First-principles data

| Compound | Case | Method | Remark | Result |
|---|---|---|---|---|
| bare W(110) | reaction Si(OH)(OtBu)3 → Si(OH)(OtBu)2* + OtBu* (Si(OH)(OtBu)3 = tris(tert-butoxy)(hydroxy)silane) at a full inhibitor layer of (dimethylamino)trimethylsilane (bound by SiMe3(NMe2) → SiC5H14N* + ½ H2; 2.0 per nm²), less one molecule per cell,, 1.48 nm² cell | optB88-vdW//r2SCAN+rVV10 | not checked against measurements; an unconfirmed saddle | transition-state energy (relative to the separated reactants) 0.83 eV; activation barrier (from the adsorbed state) 2.50 eV; shift of the transition-state energy by the inhibitor (inhibited less uninhibited surface, each at its best site) 2.38 eV |
| amorphous HfO$_{2}$ with 6.7×10¹⁴ OH/cm² | reaction [C4H9S]* + HfCp(OMe)3 → OMe* + [C4H9S]Hf(C5H5)(OMe)2 (HfCp(OMe)3 = (cyclopentadienyl)trimethoxohafnium) at a full inhibitor layer of butanethiol (bound by BuSH + OH* → C4H9S* + H2O; 3.3 per nm²), 1.19 nm² supercell | optB88-vdW//r2SCAN+rVV10 | not checked against measurements; from a constrained structure, not a true saddle; one patch of a glass that a learned potential made | transition-state energy (relative to the separated reactants) -0.59 eV; activation barrier (from the adsorbed state) 0.37 eV |
| bare TiN(100) | reaction [C4H11O3Si]* + Mo(CO)6 → [C4H11O3Si]Mo(CO)5* + CO at a full inhibitor layer of butyltrihydroxysilane (bound by Si(nBu)(OH)3 → SiC4H11O3* + ½ H2; 5.6 per nm²), 1.78 nm² cell | optB88-vdW//r2SCAN+rVV10 | not checked against measurements; from a constrained structure, not a true saddle | transition-state energy (relative to the separated reactants) 6.23 eV; activation barrier (from the adsorbed state) 6.66 eV |
| clean Cu(111) | reaction Ru(EtCp)2 → Ru(EtCp)* + EtCp* (Ru(EtCp)2 = bis(ethylcyclopentadienyl)ruthenium) at a full inhibitor layer of 1,3-diisopropylimidazol-2-ylidene (bound by IiPr → IiPr*; 1.3 per nm²), less one molecule per cell,, 1.48 nm² supercell | rev-vdW-DF2//r2SCAN+rVV10 | not checked against measurements | transition-state energy (relative to the separated reactants) 1.26 eV; activation barrier (from the adsorbed state) 2.28 eV; reaction energy (from the separated reactants to the adsorbed products) -0.21 eV |
| clean Ru(0001) | reaction HfCp(NMe2)3 → C11H22HfN3* + H* (by C-H scission; HfCp(NMe2)3 = (cyclopentadienyl)tris(dimethylamido)hafnium) at a full inhibitor layer of butyl(dimethylamino)dimethylsilane (bound by SiMe2(nBu)(NMe2) → SiC8H20N* + ½ H2; 1.9 per nm²), 1.57 nm² supercell | rev-vdW-DF2//r2SCAN+rVV10 | not checked against measurements; the inhibitors move aside, over an unknown barrier | transition-state energy (relative to the separated reactants) 0.80 eV; activation barrier (from the adsorbed state) 1.47 eV; shift of the transition-state energy by the inhibitor (inhibited less uninhibited surface, each at its best site) 3.13 eV |